Q: What does r2SCAN give for a pair of substitutional fluorine (replacing copper) and interstitial hydrogen atoms in cubic Cu [Fm-3m, No. 225] (108-atom host supercell, defects separated by 4.36 Å, no host atom adjacent to both, 6 copper atoms next to the hydrogen)?
A: The change in the relaxation volume on pairing is 0.3 Å³, the largest displacement of a host atom is 0.07 Å, the Bader charge of F is -0.75 e, the shortest F-Cu distance is 2.22 Å, the displacement of F off the lattice site is 0.45 Å and the Bader charge of H is -0.28 e.